Computed values

We ran PBEsol on ZrO2: monoclinic ZrO2 with 2 C and 1 Y added, and 1 Zr removed, in charge state −1, structure 319a53 and found that its energy from the start is -3.80 eV.
We ran HSE06 on Li3CdTaO5 (P-1) and found that its calculated band gap is 4.94 eV.
When CuScS2 (P3m1) is calculated with r2SCAN+rVV10, the formation energy is -1.50 eV per atom.
We ran HSE06 on Ca3AlP3 (Cmce) and found that its calculated band gap is 1.88 eV.
When the CH2-bridged silicon dimer terminated by NC (left) and F (right) is calculated with PBE, the strain and crowding energy is 0.54 eV per dimer.
We ran r²SCAN on La2H2Se (P-3m1) and found that its net magnetic moment is 0.00 μB per atom.
When NaLuO2 (sodium lutetium oxide) (C2/m) is calculated with r²SCAN, the volume is 12.8 Å³ per atom.
We ran r²SCAN on La6Y3Ni6H (lanthanum yttrium nickel hydride) (R-3) (nonmagnetic calculation) and found that its volume is 23.2 Å³ per atom.